First-principles data

| compound | symmetry | functional | mean distance d_avg of the 6 nearest atoms from the Mg site [Å] |
|---|---|---|---|
| Sr2MgNbO6 | C2/m | DFT-r2SCAN | 2.037 |
| PbMgSe2 | C2/m | DFT-r2SCAN | 2.836 |